First-principles data

trigonal I12 V2 W1 (P$\bar{3}$1m) by r2SCAN+rVV10 -> net magnetic moment μ 0.00 μ_B/atom
SmVO4 (P6222) by r2SCAN meta-GGA (remark: 4f moments left out) -> net magnetic moment μ 0.00 μ_B/atom
rhombohedral La1 Mo1 N3 (R3c) by r2SCANh -> net magnetic moment μ 0.00 μ_B/atom
orthorhombic Au2 Ba1 S4 Sn1 (C222$_{1}$) by r2SCAN+rVV10 -> net magnetic moment μ 0.00 μ_B/atom
orthorhombic Cu1 K2 Sb1 (Cmcm) by HSE06 hybrid DFT -> net magnetic moment μ 0.00 μ_B/atom
rhombohedral NaAsF$_{6}$ by r2SCANh -> net magnetic moment μ 0.00 μ_B/atom
cubic Bi1 O6 Rb2 Ta1 (Fm$\bar{3}$m) by r2SCAN meta-GGA -> net magnetic moment μ 0.00 μ_B/atom
elpasolite K$_{2}$NaNiF$_{6}$ by r2SCAN meta-GGA (remark: the magnetic order is undecided) -> net magnetic moment μ 0.00 μ_B/atom